Simulation summary

| Compound | Case | Theory | Remark | Result |
|---|---|---|---|---|
| aqueous-phase Si–O bond rupture by H2PO4⁻ in a strained SiO2 model (Si(OH)2-O unit of the Si(OH)2O(SiH2O)2 ring) | 3 further explicit waters, etchant at 1 mol/L, associative path | LC-ωPBE-D3(BJ)/SMD//B3LYP-D4 | this method missed its lab check; the change with temperature is unreliable | log10 of the Eyring rate constant per bond (s⁻¹) at 80 °C and 1 M etchant 2.8; log10 of the Eyring rate constant per bond (s⁻¹) at 160 °C and 1 M etchant 2.7 |
| HfO2/GaAs(110) with As_Ga near the interface | 4.9 Å into the GaAs from interface 2, the lower (110) face of GaAs against HfO2, at a site bonded to 4 As | DFT (r2SCAN) | one site in one model; the same calculation in HSE06 missed its lab check | energy of the +2/+1 transition level relative to the valence-band edge of GaAs 0.00 eV; energy of the +1/0 transition level relative to the valence-band edge of GaAs 0.39 eV |